* gas-phase reaction Al(nBu)Cl2 → AlCl2 + nBu: CCSD(T)//PBE0-D3(BJ) (remark: not checked against measurements) bond dissociation enthalpy at 298 K 335.4 kJ/mol
* gas-phase reaction Ge(OSiMe3)4 → Ge(OSiMe3)3 + OSiMe3: r2SCAN-D4//PBE0-D3(BJ) (remark: not checked against measurements) bond dissociation enthalpy at 298 K 440.6 kJ/mol
* gas-phase reaction W(NtBu)2(OH)2 → W(NtBu)2(OH) + OH: ωB97M(2)//PBE0-D3(BJ) (remark: not checked against measurements) bond dissociation enthalpy at 298 K 472.3 kJ/mol
* the gas-phase reaction AuCl(PH3) → AuCl + PH3: ωB97M-V//PBE0-D3(BJ) (remark: this method missed its lab check) bond dissociation enthalpy at 298 K 219.6 kJ/mol, ΔG (298 K, 1 bar) 176 kJ/mol, ΔG (500 K, 1 bar) 145 kJ/mol, ΔG (700 K, 1 bar) 115 kJ/mol
* the gas-phase reaction SiMe3(NH2) → SiMe3 + NH2: ωB97M-V//PBE0-D3(BJ) (remark: not checked against measurements) bond dissociation enthalpy at 298 K 461.5 kJ/mol, ΔG (298 K, 1 bar) 415 kJ/mol, ΔG (500 K, 1 bar) 384 kJ/mol, ΔG (700 K, 1 bar) 353 kJ/mol
* gas-phase reaction SeH(NHtBu) → SeH + NHtBu: PBE0-D3(BJ) (remark: not checked against measurements) bond dissociation enthalpy at 298 K 218.5 kJ/mol, reaction entropy at 298 K and 1 bar 160 J/(mol K)
* gas-phase reaction BiMe2(NMe2) → BiMe2 + NMe2: ωB97M-V//PBE0-D3(BJ) (remark: not checked against measurements) bond dissociation enthalpy at 298 K 177.2 kJ/mol, ΔG (298 K, 1 bar) 124 kJ/mol, ΔG (500 K, 1 bar) 87 kJ/mol, ΔG (700 K, 1 bar) 51 kJ/mol
* gas-phase reaction VCl3I → VCl3 + I: ωB97M(2)//PBE0-D3(BJ) bond dissociation enthalpy at 298 K 191.5 kJ/mol
* gas-phase reaction Ti(nBu)Cl3 → TiCl3 + nBu: ωB97M-V//PBE0-D3(BJ) (remark: unsure, as CCSD(T) disagrees) bond dissociation enthalpy at 298 K 197.0 kJ/mol, ΔG (298 K, 1 bar) 141 kJ/mol, ΔG (500 K, 1 bar) 102 kJ/mol, ΔG (700 K, 1 bar) 62 kJ/mol
* gas-phase reaction GeCl3(NMe2) → GeCl3 + NMe2: ωB97M(2)//PBE0-D3(BJ) (remark: not checked against measurements) bond dissociation enthalpy at 298 K 314.9 kJ/mol
* gas-phase reaction PdCp(allyl) → PdCp + allyl: PBE0-D3(BJ) (remark: not checked against measurements; a structure keeps a stray imaginary mode) bond dissociation enthalpy at 298 K 292.5 kJ/mol, reaction entropy at 298 K and 1 bar 194 J/(mol K)
* gas-phase reaction Ag(allyl) → Ag + allyl: ωB97M-V//PBE0-D3(BJ) (remark: not checked against measurements) bond dissociation enthalpy at 298 K 124.0 kJ/mol, ΔG (298 K, 1 bar) 92 kJ/mol, ΔG (500 K, 1 bar) 69 kJ/mol, ΔG (700 K, 1 bar) 46 kJ/mol